- breakdown of RhH(CO)4 already adsorbed on rhodium (111) into RhH(CO)3* and CO*: harmonic transition-state theory on RPBE//rev-vdW-DF2 (remark: a bond is so stretched that an adsorbate may be little more than its pieces; the barrier may be far too high, as the path may not begin at the reactant's lowest pose; it probably has a faster way to split) log10(kf/s⁻¹) at 200 °C 9.7, log10(kf/s⁻¹) at 300 °C 10.2, log10(kf/s⁻¹) at 400 °C 10.5
- SiCl2OC(CH3)(CHC(CH3)(O))(a) fragmentation to SiClOC(CH3)(CHC(CH3)(O))(a) + Cl(a) on (110)-oriented CsCl-type RuSi with Ru and Si in the terminating layer: harmonic transition-state theory on RPBE//rev-vdW-DF2 (remark: the saddle has no imaginary mode on a rigid slab) log10(kf/s⁻¹) at 200 °C 6.0, log10(kf/s⁻¹) at 300 °C 7.2, log10(kf/s⁻¹) at 400 °C 8.1, log10 of the reverse rate constant in s⁻¹ at 300 °C, per site at unit coverages 13.0
- the reaction CHNH2* → CNH2* + H* on Co(0001): harmonic transition-state theory on rev-vdW-DF2 (remark: this method missed its lab check on barriers; the program warned about an electronic state) log10(kf/s⁻¹) at 200 °C 13.0, log10(kf/s⁻¹) at 300 °C 13.1, log10(kf/s⁻¹) at 400 °C 13.1, log10 of the reverse rate constant in s⁻¹ at 300 °C, per site at unit coverages 6.0
- the reaction cyclo[CH2CH2CH2CH2CH2CH]* → cyclo[CH2CH2CH2CH2CHCH]* + H* on Si-terminated Mo3Si(110): harmonic transition-state theory on rev-vdW-DF2 (remark: this method missed its lab check on barriers) log10(kf/s⁻¹) at 200 °C 2.3, log10(kf/s⁻¹) at 300 °C 4.2, log10(kf/s⁻¹) at 400 °C 5.6, log10 of the reverse rate constant in s⁻¹ at 300 °C, per site at unit coverages 10.5
- AlH3* dissociation to AlH2* + H* at the (0001) surface of ruthenium: harmonic transition-state theory on rev-vdW-DF2 (remark: this method missed its lab check on barriers) log10(kf/s⁻¹) at 200 °C 13.0, log10(kf/s⁻¹) at 300 °C 13.1, log10(kf/s⁻¹) at 400 °C 13.1, log10 of the reverse rate constant in s⁻¹ at 300 °C, per site at unit coverages 12.6, reactive sticking coefficient at 300 °C (log10) 0.0
- surface reaction SiCl3* → SiCl2* + Cl* on the Ni-terminated δ-Ni2Si(100) surface (axes b < a < c): harmonic transition-state theory on RPBE//rev-vdW-DF2 log10(kf/s⁻¹) at 200 °C 8.4, log10(kf/s⁻¹) at 300 °C 9.1, log10(kf/s⁻¹) at 400 °C 9.6, log10 of the reverse rate constant in s⁻¹ at 300 °C, per site at unit coverages 8.8
- splitting of chemisorbed SiH3Cl into adsorbed SiH3 and a chlorine adatom on Si-terminated MoSi2(112) with the tetragonal structure: harmonic transition-state theory on rev-vdW-DF2 (remark: this method missed its lab check on barriers) log10(kf/s⁻¹) at 200 °C 7.9, log10(kf/s⁻¹) at 300 °C 8.5, log10(kf/s⁻¹) at 400 °C 8.9, log10 of the reverse rate constant in s⁻¹ at 300 °C, per site at unit coverages -1.7, reactive sticking coefficient at 300 °C (log10) -3.8
- dissociation of Al(N(CH3)2)F2* into Al(N(CH3)2)F* and F* on Al-terminated Al3Ti(110): harmonic transition-state theory on optB88-vdW//rev-vdW-DF2 (remark: the same calculation in rev-vdW-DF2 missed its lab check on barriers) log10(kf/s⁻¹) at 200 °C 6.5, log10(kf/s⁻¹) at 300 °C 7.7, log10(kf/s⁻¹) at 400 °C 8.5, log10 of the reverse rate constant in s⁻¹ at 300 °C, per site at unit coverages 11.8, reactive sticking coefficient at 300 °C (log10) 0.0
- reaction Ti(N(CH3)2)3(NH2)(Cp)* → Ti(HN(CH3)2)(N(CH3)2)2Cp(NH)* on N/Ti-terminated TiN(100): harmonic transition-state theory on r²SCAN+rVV10//rev-vdW-DF2 (remark: the same calculation in rev-vdW-DF2 missed its lab check on barriers; further bonds break past the saddle) log10(kf/s⁻¹) at 200 °C 1.5, log10(kf/s⁻¹) at 300 °C 4.0, log10(kf/s⁻¹) at 400 °C 5.7, log10(k_−1/s⁻¹), reverse step, T = 300 °C -5.1
- N2H4* dissociation to NH2NH* + H* at the (110) surface of molybdenum: harmonic transition-state theory on RPBE//rev-vdW-DF2 log10(kf/s⁻¹) at 200 °C 7.0, log10(kf/s⁻¹) at 300 °C 8.0, log10(kf/s⁻¹) at 400 °C 8.7, log10 of the reverse rate constant in s⁻¹ at 300 °C, per site at unit coverages -2.5, reactive sticking coefficient at 300 °C (log10) -1.7
- bond scission in adsorbed SiH2I2 yielding SiHI2* + H* on the Ni/Si termination of NiSi(010) (Miller indices for b < a < c): harmonic transition-state theory on RPBE//rev-vdW-DF2 log10(kf/s⁻¹) at 200 °C 12.6, log10(kf/s⁻¹) at 300 °C 12.7, log10(kf/s⁻¹) at 400 °C 12.8, reactive sticking coefficient at 300 °C (log10) -2.7
- the reaction Ta(CH3OH)(NH2)* → Ta(NH2)* + CH3OH* on N-terminated ε-TaN(10-11): harmonic transition-state theory on optB88-vdW//rev-vdW-DF2 (remark: the same calculation in rev-vdW-DF2 missed its lab check on barriers) log10(kf/s⁻¹) at 200 °C 6.7, log10(kf/s⁻¹) at 300 °C 8.0, log10(kf/s⁻¹) at 400 °C 8.9, log10 of the reverse rate constant in s⁻¹ at 300 °C, per site at unit coverages 6.8